Computed values

Formula & Symmetry & Method & Remark & Result \\
\hline
rhombohedral Al$_2$ZnPt$_4$Y & R$\bar{3}$m & DFT-r2SCAN & - & DOS at the Fermi level (SOC included) 0.33 per eV per atom; binding energy per atom relative to free atoms (SOC included) 5.17 eV atom⁻¹ \\
GeB3 & Imma & DFT-r2SCAN & - & electron effective mass m* 0.61 mₑ \\
triclinic silver pyrotungstate & P$\bar{1}$ & DFT-r2SCAN & - & modulus of rigidity 24.4 GPa; Young's modulus of elasticity 65.1 GPa; Poisson ratio (ν) 0.33; ρ$_{calc}$ 7.68 g/cm3; bulk modulus 55.5 GPa; universal elastic anisotropy index 3.1 \\
tetragonal Sn$_{10}$Y$_{11}$ & I4/mmm & DFT-r2SCAN & - & ΔE$_f$ -0.9 eV atom⁻¹ \\
orthorhombic NiMo$_5$Ta$_6$ & Immm & DFT-r2SCAN & - & V$_{zz}$(Ni) -0.56 ×10²¹ V/m²; asymmetry parameter of the electric field gradient at Ni 0.49; modulus of the nickel nuclear quadrupole coupling e²Qq/h 2.21 MHz; highest-frequency Ni NQR line 1.15 MHz \\
Sr2SnSe5 & P21212 & r2SCAN+rVV10 & - & calculated minimum direct band gap 1.36 eV; bandgap calculated with spin–orbit coupling (SOC) 1.26 eV \\
cubic Al$_{20}$Cr$_2$Ho & Fd$\bar{3}$m & DFT-r2SCAN & metallic, and in good metals electrons carry most of the heat & B/G ratio 1.61; longitudinal speed of sound 6.81 km/s; transverse sound velocity 3.97 km/s; average sound speed v$_{avg}$ 4.40 km/s; Debye temperature (Θ$_D$) 520 K; amorphous limit of the lattice thermal conductivity 1.3 W/(m K) \\
hexagonal In$_6$RhGe$_2$ & P$\bar{6}$2m & DFT-r2SCAN & - & calculated electronic band gap 0.0 eV \\